Calculated properties

Task: estimate the r2SCAN+rVV10 result for SnAg3Se4 (No. 121).
Answer: elongation of the equilibrium crystal shape 1, equilibrium crystal shape (ECS) flatness 1.05, Wulff area fraction of the main facet family 42 %, mean specific surface energy of the Wulff polyhedron 0.428 J m⁻², formation energy E_f of 5 nm NPs -0.104 eV atom⁻¹ and particle sphericity from the Wulff construction 0.96